We ran hybrid DFT (HSE06) on the MgLa2HfO6 (11-20) surface [#148] (8.6 Å slab) (remark: doubtful: the reference from which the result counts may be unsound) and found that its surface energy γ is 1.10 J m⁻².
We ran DFT (r2SCAN) on Ba4AsSe2 [#63] and found that its cell volume per atom is 39.3 Å3/atom.